Within DFT (r2SCAN), Al2GeC2 in P-3m1 is found to have a net magnetic moment of 0.00 μB/atom.